Simulation summary

TaVN2 (Pmm2), -3% uniaxial strain along [100]
functional: DFT-PBE
density of states N(E) averaged over approximately EF ± 0.2 eV: 0.117 states/eV per atom
strain energy Es: 23.12 meV/atom
uniaxial stress (tension positive): -25.41 GPa

monoclinic Co1 Pt3 Si4 (#6)
functional: DFT-PBEsol
mean atomic volume: 13.9 A^3/atom